Computed values

r2SCAN gives Ti3V2P3 (P63/mcm) a width of the hyperbolic frequency range of 0.00 eV and a mean imaginary part of the interband dielectric function from 800 to 2500 nm of 46.

r²SCAN+rVV10 shifted to the HSE06 gap predicts that AgGaP2S6 (C2, No. 5) has a static refractive index n(0) of 2.59, an ε_inf of 6.69, a refractive index at 589 nm of 2.78, a birefringence Δn at long wavelengths of 0.365, a birefringence value (Δn) at λ = 589 nm of 0.487 and a lowest photon energy with direct absorption coefficient α_dir ≥ 1 μm⁻¹ of 2.42 eV.

r2SCAN gives the La-Zn-Ga compound La4ZnGa3 (I4/mmm, No. 139) a width of the hyperbolic frequency range of 0.00 eV and a mean imaginary part of the interband dielectric function from 800 to 2500 nm of 34.

r2SCAN gives YRh3Ge2 (P6/mmm) an unscreened plasma frequency of 5.00 eV, a vF,rms of 8.15 ×10⁵ m/s, a figure of merit ρ0λ of 17.3 ×10⁻¹⁶ Ω m², a lowest free-carrier plasma energy of 2.68 eV, a largest principal plasma frequency of 7.79 eV and a ρλ along the most favorable axis of 7.73 ×10⁻¹⁶ Ω m².

r2SCAN predicts that the Sr-Pd-Ag-In compound SrPdAg2In (Imm2, No. 44) has a Bader partial charge averaged over Sr sites of 1.41 e, a Bader partial charge averaged over Pd sites of -0.88 e, a Bader partial charge averaged over Ag sites of -0.42 e and a Bader partial charge averaged over In sites of 0.30 e.

r²SCAN+rVV10 gives the calcium lanthanum nitride CaLa3N (Pm-3m, No. 221) a La–N nearest-neighbor distance of 2.64 angstrom and a Ca–La nearest-neighbor distance of 3.73 angstrom.

r2SCAN gives Ce3Rh2Si2 (Pbcm) a Bader partial charge averaged over Ce sites of 1.28 e, a Bader partial charge averaged over Rh sites of -1.14 e and a Bader partial charge averaged over Si sites of -0.78 e.

r2SCAN predicts that Sr3Zn4Sn2 (C2/m) has a maximum ρλ over the transport axes of 52.9 ×10⁻¹⁶ Ω m².

r2SCAN gives HfTi2As (Cmcm) a number of 5d electrons per hafnium atom in filled states of 3.2, a mean energy of the filled hafnium 5d states measured from the Fermi level of -1.74 eV, a number of 3d electrons per titanium atom in filled states of 2.9, a mean energy of the filled titanium 3d states measured from the Fermi level of -1.38 eV, a number of 4s electrons per arsenic atom in filled states of 1.5 and a mean energy of the filled arsenic 4s states measured from the Fermi level of -12.13 eV.

r²SCAN+U gives the barium yttrium manganese oxide BaYMn2O6 (C2/m, No. 12) a Mn–O nearest-neighbor distance of 1.91 angstrom, an Y–O nearest-neighbor distance of 2.38 angstrom and a Ba–O nearest-neighbor distance of 2.59 angstrom.

r2SCAN gives the lanthanum aluminum oxide La3AlO6 (Cmc2_1, No. 36) a number of 2p electrons per oxygen atom in filled states of 4.9 and an occupied O 2p band center relative to the valence band maximum of -1.36 eV.

r2SCAN gives the calcium zinc germanide Ca2ZnGe (P2_1/m, No. 11) an elastic constant C44 of 44.7 GPa, an elastic constant C55 of 28.2 GPa, an elastic constant C66 of 43.5 GPa, an elastic constant C15 of 1.5 GPa, an elastic constant C25 of -1.7 GPa and an elastic constant C35 of 6.4 GPa.

r2SCAN predicts that Sc6CS2 (P2_1/c, No. 14) has a bulk elastic modulus of 82 GPa.

r²SCAN+rVV10 gives the lanthanum tin antimonide LaSnSb2 (P4/mmm, No. 123) a mean Bader atomic volume of lanthanum of 22.4 Å3, a mean Bader atomic volume of tin of 27.2 Å3 and a mean Bader atomic volume of antimony of 30.9 Å3.

r²SCAN+rVV10 gives the tin bismuth antimonide Sn2BiSb (R-3m, No. 166) a number of 6p electrons per bismuth atom in filled states of 3.2, a mean energy of the filled bismuth 6p states measured from the Fermi level of -2.71 eV, a number of 5s electrons per antimony atom in filled states of 1.7, a mean energy of the filled antimony 5s states measured from the Fermi level of -9.21 eV, a number of 5p electrons per antimony atom in filled states of 3.3 and a mean energy of the filled antimony 5p states measured from the Fermi level of -3.02 eV.

r2SCAN predicts that TiTa2B4 (Immm) has a nearest-neighbour spacing d(B–B) of 1.74 angstrom, a Ta–B nearest-neighbor distance of 2.36 angstrom and a Ti–B nearest-neighbor distance of 2.41 angstrom.